formula & case & method & remark & specific resistance added to the clean boundary's [fΩ m²] & specific resistance [fΩ m²] & mean electron reflection probability [%] & Landauer conductance per area [×10¹⁵ S/m²] \\
\hline
Ta at the Σ9 symmetric tilt GB in bcc W with boundary plane (114) and tilt axis [1-10] & sitting substitutionally on W positions, solute excess counted as 1.17 solute atoms per nm² & LAK + Landauer transport & the same calculation in r2SCAN missed its lab check on pure metals' clean boundaries; may not be converged & 0.010 & 1.55 & 54.3 & 0.3497 \\
Sn-decorated bcc Mo Σ11(332)[1-10] symmetric tilt GB & sitting substitutionally on Mo positions, solute excess counted as 1.07 solute atoms per nm² & r2SCAN + Landauer transport & this method missed its lab check on pure metals' clean boundaries; may not be converged & 0.001 & 0.915 & 52.4 & 0.5728 \\
H-doped Σ3 (111)[1-10] coherent twin grain boundary of fcc Ir & interstitial impurity, 1.3 impurity atoms per nm² & r2SCAN + Landauer transport & this method missed its lab check on pure metals' clean boundaries; the solute hardly binds there; the solute's site lies off the boundary plane; may not be converged & 0.0043 & 0.102 & 16.2 & 1.587 \\